Simulation summary

Within scalar-relativistic r²SCAN, a free pair of neutral oxygen and lanthanum atoms (lowest electronic state found, positive when La carries the partial positive charge) (remark: the basis may hold a barely bound electron too tightly) is found to have a dipole moment at a separation of 0.35 Å of 2.17 D.

gaseous SeO2Br (name: bromodioxoselenium) was studied in ωB97M-V without VV10//ωB97X-D3(BJ), where its net dipole moment equals 2.29 D.

a free pair of neutral sodium and silicon atoms (lowest electronic state found, positive when Si carries the partial positive charge) was studied in scalar-relativistic r²SCAN, where its dipole moment at a separation of 1.4 Å equals -2.28 D, its dipole moment at a separation of 1.5 Å equals -2.79 D, its dipole moment at a separation of 1.6 Å equals -3.39 D, its dipole moment at a separation of 1.8 Å equals -4.51 D, its dipole moment at a separation of 2 Å equals -5.36 D and its dipole moment at a separation of 2.2 Å equals -6.01 D.

Within scalar-relativistic r²SCAN, a free pair of neutral zinc and lanthanum atoms (lowest electronic state found, positive when La carries the partial positive charge) is found to have a dipole moment at a separation of 1.3 Å of 6.15 D, a dipole moment at a separation of 1.4 Å of 6.39 D, a dipole moment at a separation of 1.5 Å of 6.48 D, a dipole moment at a separation of 1.6 Å of 6.47 D, a dipole moment at a separation of 1.8 Å of 6.32 D and a dipole moment at a separation of 2 Å of 2.70 D.